DFT results

* SnCl2F (I4/mmm, tetragonal): GGA-PBEsol CBM effective mass 0.28 m0
* Cu2InAlS2Se2 (P1, triclinic): r²SCAN CBM effective mass 0.15 m0